First-principles data

Within r2SCAN, Sc3Pd2Ge4 (space group No. 12) is found to have a real permittivity ε′ at 633 nm of 6.3 and an imaginary part of the dielectric constant at a wavelength of 633 nm of 21.
Within r2SCAN, Zr6FeGe2 (space group No. 189) is found to have an energy width ΔE of the hyperbolic window of 0.00 eV and an average imaginary part of the interband relative permittivity (800–2500 nm) of 43.
C6H4PbS2 (space group P21/c) was studied in r²SCAN+rVV10, where its compression modulus equals 30 GPa.
Within r2SCAN, FeRh6Cu (space group No. 123) is found to have a Bader volume averaged over Fe sites of 9.7 Å3, a Bader volume averaged over Rh sites of 14.5 Å3 and a Bader volume averaged over Cu sites of 10.4 Å3.